| Compound | Space group | Method | Remark | Energy of mixing from Ba2LiReO6 and Sr2LiReO6 in the Fm-3m structure [meV/atom] |
|---|---|---|---|---|
| BaSrLiReO6 | F-43m | SevenNet-l3i5 (machine-learned potential) | doubtful: the cell and its end members may not have kept one structure | 9.021 |